| Formula | Space group | Case | Method | Remark | Result |
|---|---|---|---|---|---|
| amorphous Ga2O3 | - | Ga atom (neighbours O at 1.87, 1.89 and 1.90 Å; H at 1.53 Å; nearest metal Ga at 3.04 Å; 1.53 Å from the defect) at interstitial H (charge -1; as H on metal; nearest metals Ga at 1.5 Å, Ga at 3.0 Å, Ga at 3.1 Å, Ga at 3.1 Å and Ga at 3.2 Å) | HSE06 ΔSCF on r2SCAN geometries | not checked against measurements; a learned potential made the glass; usually not the lowest form at this charge; without the cell's charged background, about 0.2 eV higher per unit of positive charge | Ga 2p XPS binding energy shift vs. the mean over Ga atoms in the defect-free film -0.47 eV |
| a-InGaZnO4 cooled at a rate of 270 × 10¹² K/s | - | Ga atom (neighbours O at 1.78, 1.84, 1.87 and 1.89 Å; nearest metal In at 2.81 Å), defect-free quenched configuration #1 | HSE06 ΔSCF on r2SCAN geometries | not checked against measurements; a learned potential made the glass | Ga 2p XPS binding energy shift vs. the mean over Ga atoms in the defect-free film 0.18 eV |
| non-crystalline In–Ga–Zn oxide with [In]:[Ga]:[Zn] = 1:3:6 | - | Ga atom (neighbours O at 1.80, 1.84 and 1.93 Å; H at 1.60 Å; nearest metal Zn at 2.95 Å; 1.6 Å from the defect) at interstitial H (charge -1; as H on metal; nearest metals Ga at 1.6 Å, Zn at 1.9 Å, Zn at 2.6 Å, Ga at 2.7 Å and Ga at 3.1 Å) | r2SCAN ΔSCF | not checked against measurements; a learned potential made the glass; usually not the lowest form at this charge; without the cell's charged background, about 0.2 eV higher per unit of positive charge | Ga 2p XPS binding energy shift vs. the mean over Ga atoms in the defect-free film -0.29 eV |
| non-crystalline In–Ga–Zn oxide with [In]:[Ga]:[Zn] = 4:1:1 | - | Ga atom (neighbours O at 1.89, 1.96, 1.96 and 1.99 Å; H at 1.62 Å; nearest metal In at 3.21 Å; 1.62 Å from the defect) at an O vacancy holding two H (charge 0; as two H on metals; the missing O was bonded to 3 In and 1 Ga; nearest metals In at 2.2 Å, In at 2.2 Å, In at 2.2 Å, Ga at 2.3 Å and In at 3.1 Å) | LAK ΔSCF on r2SCAN geometries | not checked against measurements; a learned potential made the glass | Ga 2p XPS binding energy shift vs. the mean over Ga atoms in the defect-free film -0.29 eV |
| amorphous In-Ga-Zn oxide (In:Ga:Zn = 3:2:1) | - | Ga atom (neighbours O at 1.81, 1.85, 1.90 and 1.90 Å; nearest metal In at 2.95 Å; 3.76 Å from the defect) at an O vacancy (charge +2; the missing O was bonded to 2 In and 2 Ga; nearest metals In at 2.2 Å, Ga at 2.2 Å, Ga at 2.3 Å, In at 2.4 Å and In at 3.0 Å) | r2SCAN ΔSCF | not checked against measurements; a learned potential made the glass; includes a lasting rearrangement of the glass; without the cell's charged background, about 0.2 eV higher per unit of positive charge | Ga 2p XPS binding energy shift vs. the mean over Ga atoms in the defect-free film 0.75 eV |
| amorphous In-Ga-Zn oxide (In:Ga:Zn = 2:1:1) | - | Ga atom (neighbours O at 1.83, 1.87, 1.88 and 1.92 Å; nearest metal Ga at 2.73 Å; 2.25 Å from the defect) at an O vacancy (charge +2; the missing O was bonded to 2 Ga and 1 Zn; nearest metals Zn at 2.0 Å, Ga at 2.2 Å, Ga at 2.3 Å, Ga at 2.5 Å and Ga at 3.3 Å) | LAK ΔSCF on r2SCAN geometries | not checked against measurements; a learned potential made the glass; without the cell's charged background, about 0.2 eV higher per unit of positive charge | Ga 2p XPS binding energy shift vs. the mean over Ga atoms in the defect-free film 0.96 eV |
| amorphous In-Ga-Zn oxide (In:Ga:Zn = 1:3:2) | - | Ga atom (neighbours O at 1.85, 1.88 and 1.89 Å; H at 1.58 Å; nearest metal Zn at 2.91 Å; 1.58 Å from the defect) at interstitial H (charge -1; as H on metal; nearest metals Ga at 1.6 Å, Ga at 2.5 Å, Zn at 2.8 Å, Zn at 2.9 Å and Zn at 3.4 Å) | LAK ΔSCF on r2SCAN geometries | not checked against measurements; a learned potential made the glass; usually not the lowest form at this charge; includes a lasting rearrangement of the glass; without the cell's charged background, about 0.2 eV higher per unit of positive charge | Ga 2p XPS binding energy shift vs. the mean over Ga atoms in the defect-free film -0.50 eV |
| rutile SnO2 | P42/mnm | Ga on Sn's site next to interstitial H, charge 0, atom: Ga with 6 O at 1.89 to 2.24 Å, part of the defect | PBEsol ΔSCF on r2SCAN geometries | such values missed their lab check, which had only other elements | Ga 2p XPS chemical shift vs. Ga on the Sn site (q = -1) 0.52 eV |
| amorphous In-Ga-O with In:Ga = 1:2 | - | nearest metal to an H on metal at interstitial H (charge -1) | r2SCAN ΔSCF | not checked against measurements; a learned potential made the glass; without the cell's charged background, about 0.2 eV higher per unit of positive charge; some sites include a lasting rearrangement of the glass; most sites probably have a lower form | Ga 2p binding energy minus its mean value in the defect-free film (averaged over 4 Ga sites) -0.37 eV; lower end of the range of Ga 2p binding-energy shifts ΔEb at 4 Ga sites (zero at the Ga mean of the film without defects) -0.59 eV; Ga 2p core-level binding energy shift relative to the Ga average in the defect-free film (maximum over 4 sites where the atom is Ga) 0.01 eV; In 3d binding energy minus its mean value in the defect-free film (averaged over 4 In sites) -0.19 eV; lower end of the range of In 3d binding-energy shifts ΔEb at 4 In sites (zero at the In mean of the film without defects) -0.69 eV; In 3d core-level binding energy shift relative to the In average in the defect-free film (maximum over 4 sites where the atom is In) 0.29 eV |
| alpha-GaN | - | ruthenium interstitial defect (Ru_i), charge +2, atom: Ga with 4 N at 1.82 to 2.09 Å and 1 Ru at 2.30 Å, 2.3 Å from the defect | PBEsol ΔSCF on r2SCAN geometries | such values missed their lab check, which had only other elements | Ga 2p XPS chemical shift relative to the defect-free host 1.26 eV |
| non-crystalline In–Ga–Zn oxide with [In]:[Ga]:[Zn] = 4:2:3 | - | Ga atom (neighbours O at 1.82, 1.83, 1.84 and 1.89 Å; nearest metal Ga at 3.04 Å), defect-free quenched configuration #4 | HSE06 ΔSCF on r2SCAN geometries | not checked against measurements; a learned potential made the glass | Ga 2p XPS binding energy shift vs. the mean over Ga atoms in the defect-free film -0.10 eV |
| amorphous In-Ga-O with In:Ga = 1:1 | - | nearest metal to an H on metal at an O vacancy holding two H (charge +2) | r2SCAN ΔSCF | not checked against measurements; a learned potential made the glass; without the cell's charged background, about 0.2 eV higher per unit of positive charge; some sites aren't minima in HSE06 | Ga 2p binding energy minus its mean value in the defect-free film (averaged over 4 Ga sites) 0.33 eV; lower end of the range of Ga 2p binding-energy shifts ΔEb at 4 Ga sites (zero at the Ga mean of the film without defects) 0.14 eV; Ga 2p core-level binding energy shift relative to the Ga average in the defect-free film (maximum over 4 sites where the atom is Ga) 0.78 eV |
| amorphous Al2O3 film on amorphous In3GaZn2O8 | - | Ga atom (bonded to 4 O at 1.79 to 1.89 Å; 2.5 Å from the defect's centre; 0.7 Å into the amorphous In3GaZn2O8 from the interface) at an O vacancy with added H (charge +3; 2.2 Å into the amorphous In3GaZn2O8 from the interface) in a stack | PBEsol ΔSCF on HSE06 geometries | atoms' shifts narrowly missed their lab check; one small model of the interface; includes a wider rearrangement of the stack; atoms move off their sites; the passivant doesn't stay bonded at the defect | Ga 2p BE shift (reference: mean peak position inside the amorphous In3GaZn2O8, defect absent) 0.22 eV; Ga 2p core-level shift in the initial-state approximation, relative to the average for atoms inside the amorphous In3GaZn2O8 in the absence of the defect 0.15 eV; Ga 2p binding energy shift arising from final-state effects, relative to the average line inside the amorphous In3GaZn2O8 in the absence of the defect 0.07 eV |
| amorphous In-Ga oxide (In:Ga = 3:1) | - | metal atom (of those within 4 Å) whose 1s level changes most at interstitial H (charge +1) | HSE06 ΔSCF on r2SCAN geometries | not checked against measurements; a learned potential made the glass; without the cell's charged background, about 0.2 eV higher per unit of positive charge; some sites aren't minima in HSE06; some sites include a lasting rearrangement of the glass | Ga 2p binding energy minus its mean value in the defect-free film (averaged over 4 Ga sites) 0.22 eV; lower end of the range of Ga 2p binding-energy shifts ΔEb at 4 Ga sites (zero at the Ga mean of the film without defects) 0.01 eV; Ga 2p core-level binding energy shift relative to the Ga average in the defect-free film (maximum over 4 sites where the atom is Ga) 0.44 eV |
| Si3N4/GaN (polar faces) | - | Ga atom (bonded to 3 N at 1.83 to 1.87 Å; 2.3 Å from the defect's centre; 0.6 Å into the GaN from the interface at the Ga face (0001) of GaN) at an N vacancy (charge +3; 1.4 Å into the GaN from the interface at the Ga face (0001) of GaN) in a stack | HSE06 ΔSCF | atoms' shifts narrowly missed their lab check; one small model of the interface | Ga 2p binding energy shift with respect to the same atom without the defect 2.14 eV |
| non-crystalline In–Ga–Zn oxide with [In]:[Ga]:[Zn] = 2:3:1 | - | Ga atom (with a share of the trapped electrons; neighbours O at 1.86, 1.91 and 1.92 Å; nearest metal Ga at 2.40 Å; 3.16 Å from the defect) at interstitial H (charge -1; as a hydroxyl; nearest metals Zn at 2.5 Å, Ga at 2.5 Å, Ga at 2.6 Å, Ga at 2.8 Å and Ga at 3.2 Å) | LAK ΔSCF on r2SCAN geometries | not checked against measurements; a learned potential made the glass; metals trap two of the electrons, and in HSE06 such forms are almost never as stable as charge +1; without the cell's charged background, about 0.2 eV higher per unit of positive charge | Ga 2p XPS binding energy shift vs. the mean over Ga atoms in the defect-free film -0.86 eV |